DFT results

## orthorhombic Sc3MnC4 (scandium manganese carbide) in Immm
r2SCAN results
maximum local moment m_max: 2.56 Bohr magnetons
volume magnetization μ0M: 0.00 T
absolute spin polarisation at the Fermi level: 0.00 %
lowest energy among non-FM spin configurations, referenced to FM: -43 meV per magnetic atom

## molybdenum diselenide (0001) grown on sodium oxide (111)
r2SCAN+rVV10 results
W_sep: 0.340 J/m2
shortest interfacial contact distance: 3.04 angstrom
interface dipole Δ: 1.26 eV

## thulium oxyiodide (001) grown on CZTS(100)
r2SCAN+rVV10 results
W_sep: 0.192 J/m2

## Fm-3m NdS(100) on Im-3 IrP3(100)
r2SCAN+rVV10 results
shortest interfacial contact distance: 2.90 angstrom
interface dipole Δ: -2.84 eV

## MgS1−xSex (x = 0.8125)–InAs1−xPx (x = 0.375) heterointerface on a (110) Zn0.125Mg0.875Se substrate
HSE06 with spin–orbit coupling results
valence band offset Ev(MgS0.1875Se0.8125) − Ev(InAs0.625P0.375): -1.89 eV
calculated Eg(MgS0.1875Se0.8125): 3.58 eV
calculated Eg(InAs0.625P0.375): 0.725 eV

## film of dihafnium sulfide (0001) on KHoS2(0001), fit 3
r2SCAN+rVV10 with HSE06 band edges results
remark: this method failed a lab check: a barrier's change between two metals on one substrate; 4f levels left out
ΦBn: 2.92 eV
ΦBp: 0.262 eV

## Pnma IrGe(011) on Fm-3m Cu(111), fit 3
r2SCAN+rVV10 results
W_sep: 2.73 J/m2
shortest interfacial contact distance: 2.27 angstrom
work function of IrGe minus that of Cu: -0.180 eV

## Fm-3m ScSb(100) on R-3m RbDyS2(0001)
r2SCAN+rVV10 results
remark: this method failed a lab check: work of separation
W_sep: 0.253 J/m2

## trigonal silicon nitride (10-10)/monoclinic gallium oxide (100) heterointerface
r2SCAN+rVV10 with HSE06 band edges results
valence band offset Ev(Si3N4) − Ev(Ga2O3): 1.82 eV
conduction band offset Ec(Si3N4) − Ec(Ga2O3): 3.80 eV

## Pnma ThSe2(001) on Pnnm In4Te3(100)
r2SCAN+rVV10 results
W_sep: 0.779 J/m2
shortest interfacial contact distance: 2.64 angstrom
interface dipole Δ: 0.642 eV

## CrSi on InP(001)
r2SCAN results
areal energy density of the interface: 1.47 J/m2

## In0.1875Al0.125Ga0.6875As–In0.4375Ga0.5625As0.8125P0.1875 heterointerface on a (001) GaAs substrate
HSE06 with spin–orbit coupling results
conduction band offset Ec(In0.4375Ga0.5625As0.8125P0.1875) − Ec(In0.1875Al0.125Ga0.6875As): -0.194 eV
valence band offset Ev(In0.1875Al0.125Ga0.6875As) − Ev(In0.4375Ga0.5625As0.8125P0.1875): -0.0503 eV
calculated Eg(In0.1875Al0.125Ga0.6875As): 1.23 eV
calculated Eg(In0.4375Ga0.5625As0.8125P0.1875): 0.985 eV

## CuAl(10-1) grown on magnesium(10-10)
r2SCAN+rVV10 results
W_sep: 1.79 J/m2
shortest interfacial contact distance: 2.56 angstrom
work function of CuAl minus that of Mg: 0.934 eV

## magnesium/cadmium selenide (0001) metal-semiconductor junction
r2SCAN results
areal energy density of the interface: -1.32 J/m2

## Ca2Sn3O8 in C2/m
HSE06 results
HSE06 Fermi surface complexity factor for electrons: 1
me* (HSE06, lightest direction): 0.33 m_e
HSE06 conduction-band effective mass in the heavy-mass direction: 0.45 m_e
assured Nv*K* for electrons (HSE06): 1
assured DOS mass md* for electrons from HSE06: 0.38 m_e
min[E_CB2(k) − E_CB1(k)] for k near the CBM (HSE06, up to 5 eV): 3.42 eV

## C2/m NbSb2(001) on I-42d MgSiAs2(110)
r2SCAN+rVV10 with HSE06 band edges results
remark: this method failed a lab check: a barrier's change between two metals on one substrate
ΦBn: 0.561 eV
ΦBp: 1.20 eV

## MoxW1−xTe2 (x = 0.25)/hafnium nitride bromide van der Waals heterostructure
r2SCAN+rVV10 with HSE06 band edges results
remark: this method failed a lab check: barrier for holes
valence band offset Ev(HfNBr) − Ev(Mo0.25W0.75Te2): -2.23 eV

## lead/Ga2AsSb(001) metal-semiconductor junction
r2SCAN with HSE06 band edges results
remark: this method failed a lab check: a barrier's change between two contacts on one III–V crystal; this method failed a lab check: a barrier's change between two nitrides or other such compounds on Si or Ge
ΦBn: 0.289 eV
ΦBp: 0.122 eV

## P63/mmc Co(10-10) on P-4m2 AlInAs2(100) [zincblende (110)], fit 2
r2SCAN+rVV10 results
remark: this method failed a lab check: work of separation
W_sep: 2.10 J/m2

## P4/n SrBr2(001) on Fd-3m Si(100), fit 2
r2SCAN+rVV10 with HSE06 band edges results
valence band offset Ev(SrBr2) − Ev(Si): -3.30 eV
conduction band offset Ec(SrBr2) − Ec(Si): 1.10 eV

## a-Al2O3 with a Bi3Zr overlayer
r2SCAN with HSE06 band edges results
remark: a learned potential made the glass; doubtful
ΦBp: 4.20 eV

## palladium(111)/calcium zirconate (001)
r2SCAN+rVV10 results
interfacial spacing d: 1.91 angstrom

## Pm-3n W(110) on P-3m1 Ba3MgNb2O9(11-20)
r2SCAN+rVV10 results
remark: this method failed a lab check: work of separation
W_sep: 1.82 J/m2

## aluminum oxychloride/CdPSe3 van der Waals heterostructure
HSE06 with r2SCAN's spin-orbit shift results
calculated Eg(CdPSe3): 2.37 eV
calculated Eg(AlOCl): 7.51 eV

## La4O4Se3(110)/aluminum phosphide (110) heterointerface
r2SCAN+rVV10 with HSE06 band edges results
valence band offset Ev(La4O4Se3) − Ev(AlP): -0.0709 eV
conduction band offset Ec(La4O4Se3) − Ec(AlP): -0.107 eV

## monolayer GaS on TiSe2
r2SCAN+rVV10 with HSE06 band edges results
remark: this method failed a lab check: a barrier's change between two contacts, against spectra
ΦBn: 1.84 eV
ΦBp: 1.43 eV

## P6/mmm SrAg5(0001) on Fm-3m Ag(111)
r2SCAN+rVV10 results
W_sep: 2.08 J/m2
shortest interfacial contact distance: 2.83 angstrom
work function of SrAg5 minus that of Ag: -0.315 eV

## cadmium germanium arsenide (100)/lithium peroxide (0001) heterointerface
r2SCAN+rVV10 with HSE06 band edges results
valence band offset Ev(CdGeAs2) − Ev(LiO): 0.856 eV
conduction band offset Ec(CdGeAs2) − Ec(LiO): -3.05 eV

## Fm-3m NaF(100) on Fm-3m CaO(100)
r2SCAN+rVV10 results
W_sep: 0.286 J/m2
shortest interfacial contact distance: 2.65 angstrom
interface dipole Δ: -0.398 eV

## rhombohedral barium titanate (11-20) grown on lithium antimonide (110)
r2SCAN+rVV10 results
W_sep: 1.14 J/m2
shortest interfacial contact distance: 1.80 angstrom
interface dipole Δ: -0.678 eV

## orthorhombic V2MnSi6 (vanadium manganese silicide) in C222
r2SCAN results
total magnetic moment per atom: 0.11 Bohr magnetons per atom

## Zr3GeO8(001) grown on gallium fluoride (01-12)
r2SCAN+rVV10 results
W_sep: 1.63 J/m2
shortest interfacial contact distance: 1.89 angstrom
interface dipole Δ: -1.92 eV